{"compound": "H at the Σ11 (113)[1-10] symmetric tilt grain boundary in fcc Ir", "system": "interstitial, 1.17 solute atoms per nm²", "method": "r2SCAN + Landauer transport", "remark": "this method missed its lab check on pure metals' clean boundaries; may not be converged", "additional specific resistance due to the solute [fΩ m²]": 0.003, "areal resistance [fΩ m²]": 0.288, "⟨R⟩, average electron reflection probability [%]": 37.0, "Landauer conductance per unit area [×10¹⁵ S/m²]": 1.284}
{"compound": "dissociation of adsorbed CH2CHCHCH2O into adsorbed CH2CHCHCH2 and O on Rh(111)", "method": "optB88-vdW//rev-vdW-DF2", "remark": "the same calculation in rev-vdW-DF2 missed its lab check", "reaction barrier measured from the adsorbed reactant [eV]": 0.67}
{"compound": "scission of surface-bound Ni(C2H4)Cl into surface-bound NiCl and C2H4 on the Al/Ni termination of NiAl(110)", "method": "harmonic transition-state theory on optB88-vdW//rev-vdW-DF2", "remark": "the same calculation in rev-vdW-DF2 missed its lab check on barriers; only an estimate, as no saddle converged", "log10 of the forward rate constant in s⁻¹ at 200 °C": 5.0, "log10 of the forward rate constant in s⁻¹ at 300 °C": 6.6, "log10 of the forward rate constant in s⁻¹ at 400 °C": 7.8, "log10 of the backward rate constant in site⁻¹ s⁻¹ at 300 °C and unit coverages": 13.0}
{"compound": "the reaction AlH3Cl* → AlH2Cl* + H* on Al/Rh-terminated RhAl(110)", "method": "RPBE//rev-vdW-DF2", "remark": "this method puts whole depositions too far uphill", "surface reaction energy ΔE, each adsorbate in its own cell [eV]": -0.58}
{"compound": "baddeleyite-type hafnium oxide", "system": "substitutional Y impurity at the Hf site (YHf), spin magnetic moments of 1 and 0 μB in charge states 0 and -1, respectively", "method": "DD-r2SCAN + one-dimensional multiphonon theory with HSE06 coupling", "remark": "the same atoms are lower as another defect; the carrier changes its orbital on the way; the host also self-traps holes; from an extrapolated curve; near or past the s-wave limit, so it only shows fast capture; such values missed their lab check badly, and real capture can be far faster", "hole trapping cross-section at 300 K, direct multiphonon mechanism, trap charge -1 before capture [cm²]": 1.9e-12}
{"compound": "interfacial Cl in the Ir(111)/Ta-TaN(0001) coincidence interface (Ta-terminated TaN, WC structure type)", "system": "one impurity atom per 1.02 nm², near-coincidence match of 16:13 surface cells, in-plane rotation 13.9°, misfit accommodated by straining TaN 2.7% and 2.7%", "method": "DFT (r2SCAN)", "remark": "this method missed its lab check; an idealized interface, with no sites tried inside the TaN; the host has moments that may be an artifact; the conductor would break within itself first", "Rice-Wang ΔW_sep per solute, solute retained on the cleaved Ir surface (< 0 embrittling) [eV]": -4.99, "change in work of separation per area for cleavage that leaves the solute on iridium [J m⁻²]": -0.78}
{"compound": "1,2,4-triazole adsorbed on Mo(110), with half a layer of O in threefold hollows (2×1)", "system": "associative (non-dissociative) adsorption at 0.89 nm⁻²", "method": "r2SCAN+rVV10", "Q_Bader(adsorbate), net [e]": 0.09, "ΔΦ [eV]": -0.59}
{"compound": "wurtzite AlN", "space_group": "P63mc", "system": "Zn on Al's site", "method": "hybrid DFT (HSE06)", "remark": "a lower state may be missing; a further charge may be stable; not checked against measurements", "max. stable charge state q [e]": 1, "lowest stable defect charge state [e]": -1}